DFT results

Crystal	Space group	Case	Method	Remark	Result
Ag3 S2 Ta1 Te2	Cmm2, orthorhombic	-	DFT (PBE)	-	formation energy per atom -0.4 eV atom⁻¹
Al5 As6 Ga1	C2/m, monoclinic	(100) surface, 6.7 Å thick film	r2SCAN meta-GGA	-	work function Φ 4.6 eV
Al2Ga2TeSeS2	-	sheet	DFT-LDA	doubtful	conduction band minimum below the vacuum level 4.3 eV
S3 Te1	Im-3m, cubic	(111) surface, 9.6 Å thick film	DFT (PBE)	-	ionization potential 5.6 eV